According to GGA-PBEsol, GaAl4P5 in I-4 (+1% biaxial strain in the (110) plane, other dimensions held) has an E_strained − E_unstrained of 2.541 meV per atom and a ⟨σ∥⟩ (tension positive) of 1.956 GPa.

According to r²SCAN, TaIr2Cu in #139 (+0.8% biaxial strain in the (001) plane) has a theoretical band gap of 0.00 eV.

At the r2SCAN+rVV10 level, CoNi2Cu3Zn3Al3 in #35 shows an E_form of -0.28 eV atom⁻¹.

According to HSE, GeSn in #53 (on the lattice of SiSn) has an electronic density of states near the Fermi level (within about 0.2 eV) of 0.037 states/eV per atom.